Simulation summary

compound; symmetry; functional; average volume per atom [A^3/atom]
ordered Hf1.5Zr0.5N; Cc; GGA-PBE; 15.6